| crystal | space group | system | functional | remark | work function [eV] |
|---|---|---|---|---|---|
| W2CoNi | C2/m | (010) surface, 8.3 Å film | HSE06 | - | 3.86 |
| hexagonal FeB2 (iron diboride) | No. 194 | (10-10) surface plane, 7.2 Å film | r2SCAN | doubtful | 4.31 |
| Hf2PtSe3Te3 | - | neutral Hf-site vacancy (next to 3 Se and 3 Te) in a sheet, 27-atom cell | vdW-DF3-opt2 | doubtful | 5.62 |
| tetragonal Y2AuSi2 | No. 127 | (100) surface plane, 6.8 Å film | BLYP | - | 2.88 |
| HfCuSiAs | P4/nmm | (100) surface, 7.2 Å film | optB86b-vdW | - | 4.76 |
| Nb4SiBi2 | - | (100) film, about 10 Å thick (on the ordered crystal's own axes), with Ti for the outermost Nb | HSE06 | - | 4.34 |
| orthorhombic LaZn4 | No. 63 | (100) surface plane, 9.4 Å film | PBEsol | - | 3.91 |
| tetragonal YTiNbIr2 | No. 119 | (100) surface plane, 4.3 Å film | PBEsol | - | 4.00 |
| Ti4Ru5Si | P4/mmm | (110) surface, 8.6 Å film | PBEsol | - | 4.65 |
| ScAlGe | Cmcm | (010) surface, 4.9 Å film | HSE06 | - | 3.41 |
| cubic Ni2As | No. 225 | (111) surface plane, 15.6 Å film | BLYP | - | 4.41 |
| Ir2In5 | C2/c | (001) surface, 7.6 Å film | r2SCAN+SOC | - | 4.23 |